DFT results

At the r2SCAN molecular dynamics level, the recoil ejection of GeCl from the surface of Cl-terminated Ge(100)-(2×1) (one Cl per dimer atom) (single trajectory, recoil energy 6.496 eV, whole GeCl group kicked along the outward surface normal, 3 Ge–Ge bonds to the surface, group's Ge atom 2.03 Å below the topmost atom, 1.28 nm² cell, 0 K) shows a height gain of the GeCl after 168.67 fs of 3.50 angstrom and a height gain of the GeCl after 213.33 fs of 4.03 angstrom.
According to r2SCAN molecular dynamics, the recoil ejection of GeCl from the surface of Si0.5Ge0.5(100)-(2×1):Cl surface with one Cl bonded to each dimer atom (kick 25° from the outward normal at a random open azimuth to the group GeCl as a whole, which has 2 Ge-Ge and 1 Ge-Si bonds to the surface and whose Ge lies 2.05 Å below the highest atom, 1.22 nm² cell at 0 K, one trajectory after a recoil of 7.157 eV) has a height gain of the GeCl after 184.56 fs of 3.51 angstrom, a height gain of the GeCl after 228.28 fs of 4.04 angstrom, a height gain of the GeCl after 272 fs of 4.53 angstrom and a height gain of the GeCl after 315.72 fs of 5.00 angstrom.